Computed values

CdHgSe2 (space group I-42d); HSE06 hybrid DFT; computed widest gap near the Fermi level: 0.631 eV; computed gap between filled and empty levels: 0.631 eV
orthorhombic Cd$_{2}$Zn$_{3}$S$_{3}$Se$_{2}$ (space group No. 44); HISS; computed widest gap near the Fermi level: 2.676 eV; computed gap between filled and empty levels: 2.676 eV
SnGe2Si5 (space group Pm); HISS; computed widest gap near the Fermi level: 0.852 eV; computed gap between filled and empty levels: 0.852 eV
γ-Si$_{3}$N$_{4}$ (space group No. 227); HSE06 hybrid DFT; computed widest gap near the Fermi level: 4.808 eV; computed gap between filled and empty levels: 4.808 eV [experiment: band gap = 5.05 eV (γ, spinel, direct)]
orthorhombic Y$_{3}$SbO$_{7}$ (space group No. 63), silicon substitutional on antimony, 1 out of 4; DD-PBE0; computed widest gap near the Fermi level: 3.033 eV; computed gap between filled and empty levels: 2.930 eV; net spin moment of the cell: 1 μB; largest spin moment on one atom: 0.439 μB
monoclinic InGa$_{5}$P$_{6}$ (space group No. 3); HSE06 hybrid DFT; computed widest gap near the Fermi level: 2.299 eV; computed gap between filled and empty levels: 2.299 eV
langasite Ba$_{3}$Fe$_{3}$Si$_{2}$TaO$_{14}$, neutral vacancy on the silicon sublattice, periodic cell with 46 atoms; r²SCAN+rVV10 (remark: not the ground state); computed widest gap near the Fermi level: 0.611 eV; computed gap between filled and empty levels: 0.611 eV
triclinic Hg$_{13}$Bi$_{2}$Se$_{9}$Te$_{6}$ (space group No. 1), large pair separation; rMS-RPBEl; computed widest gap near the Fermi level: 0.242 eV; computed gap between filled and empty levels: 0.000 eV
MgAl2O4 (space group Cmcm), P substituting for Mg, 10% P; DFT-LDA (remark: doubtful); computed widest gap near the Fermi level: 2.714 eV
ZnSiO$_{3}$ ilmenite; HSE06 hybrid DFT; computed widest gap near the Fermi level: 5.933 eV; computed gap between filled and empty levels: 5.933 eV
monoclinic MgZn$_{2}$S$_{2}$Se (space group No. 8), neutral vacancy on the zinc sublattice (next to 2 S and 2 Se), periodic cell with 36 atoms; HSE06 hybrid DFT; computed widest gap near the Fermi level: 2.352 eV; computed gap between filled and empty levels: 0.157 eV; net spin moment of the cell: 2 μB; largest spin moment on one atom: 0.448 μB
zincblende MgSe, rhodium substitutional on magnesium, 12.5% Rh substitution; r2SCAN meta-GGA (remark: doubtful); computed widest gap near the Fermi level: 0.843 eV [experiment: undoped MgSe (zinc blende, F-43m): band gap = 4.05 eV (300 K)]
rhombohedral SrLa$_{2}$ZrO$_{6}$ (space group No. 146), nitrogen substitutional on oxygen (next to 1 Zr), 16.7% N substitution; PBE0 (remark: doubtful); computed widest gap near the Fermi level: 2.762 eV
tetragonal Cs$_{2}$MgI$_{4}$ (space group No. 139), neutral vacancy on the magnesium sublattice, periodic cell with 35 atoms; DD-RSH-CAM; computed widest gap near the Fermi level: 4.010 eV; largest spin moment on one atom: 0.662 μB
KCaClBr2 (space group Cmcm), Sr substituting for K, 1 in 6; HSE06 hybrid DFT; computed widest gap near the Fermi level: 5.645 eV; computed gap between filled and empty levels: 0.000 eV
rhombohedral Zn$_{3}$Si$_{3}$WO$_{12}$ (space group No. 146), boron substitutional on silicon, 1 out of 6; DD-PBE0; computed widest gap near the Fermi level: 5.099 eV; computed gap between filled and empty levels: 5.099 eV; net spin moment of the cell: 1 μB; largest spin moment on one atom: 0.609 μB
orthorhombic SrAl$_{2}$Se$_{4}$ (space group No. 66), indium substitutional on aluminum, 1 out of 16; M08-SO; computed widest gap near the Fermi level: 5.394 eV; computed gap between filled and empty levels: 5.394 eV
Sr8AuAs5 (space group I-4), neutral Au-on-As antisite (site 1 of 2), 28-atom cell; HSE06 hybrid DFT (remark: doubtful: the moment doesn't fit the electron count, so bands are partly filled on this k-mesh); computed widest gap near the Fermi level: 1.122 eV; computed gap between filled and empty levels: 0.000 eV; net spin moment of the cell: 1.264 μB; largest spin moment on one atom: 0.090 μB
monoclinic Pb$_{7}$SSe$_{4}$Te$_{2}$ (space group No. 12), neutral vacancy on the tellurium sublattice, periodic cell with 42 atoms; HSE06 hybrid DFT; computed widest gap near the Fermi level: 0.547 eV; computed gap between filled and empty levels: 0.547 eV
GeAsSe, phosphorus substitutional on arsenic in a sheet, 1 out of 12; HSE06 hybrid DFT; computed widest gap near the Fermi level: 1.532 eV; computed gap between filled and empty levels: 1.532 eV
CrPO5, sheet; HSE12s; computed widest gap near the Fermi level: 4.150 eV; computed gap between filled and empty levels: 4.150 eV; largest spin moment on one atom: 1.067 μB
monoclinic MgZn$_{3}$W$_{4}$O$_{16}$ (space group No. 3), nitrogen substitutional on oxygen (site 8 of 8), 1 out of 32; HSE06 hybrid DFT; computed widest gap near the Fermi level: 2.167 eV; computed gap between filled and empty levels: 2.167 eV; net spin moment of the cell: 1 μB; largest spin moment on one atom: 0.649 μB
tetragonal RbSrSb (space group No. 129); DD-r²SCANH; computed widest gap near the Fermi level: 2.280 eV; computed gap between filled and empty levels: 2.280 eV
hexagonal KCuTe (space group No. 194); DD-RSH-CAM; computed widest gap near the Fermi level: 2.155 eV; computed gap between filled and empty levels: 2.155 eV